Computed values

the TlFeBr₃(001) surface in Pnma (7.5 Å slab) was studied in optPBE-vdW, where its electron affinity equals 4.51 eV.
Within PBEsol, a S_Se× center in Y₈NSe₃S₃ in R-3m (supercell of 30 atoms) is found to have a DOS near EF (about ±0.4 eV) of 0.396 states/eV per atom.
Within r²SCAN+rVV10, a Vac_Mn× center in TaVMn in Imma (36-atom simulation cell, with respect to the elemental phases) (remark: doubtful: it includes the strain energy of another functional's geometry) is found to have a defect formation energy of 2.92 eV.
the BaMgO₂(100) surface in P4/nmm (11.8 Å slab) was studied in HSE06, where its valence band maximum below the vacuum level equals 4.87 eV.